DFT results

We ran HSE06 on r2SCAN geometries on an O atom (bonded to 2 Ga and 1 Zn; 3.18 Å from the defect) at an O vacancy (charge 0; the missing O was bonded to 1 In, 2 Ga and 1 Zn; nearest metals Zn at 1.5 Å, Ga at 1.7 Å, Ga at 2.3 Å, In at 2.4 Å and Ga at 3.7 Å) in low-density amorphous InGaZnO₄ (5.53 g/cm³) (remark: such values missed their lab check; a learned potential made the glass) and found that its ¹⁷O quadrupolar coupling constant C_Q is 5.51 MHz.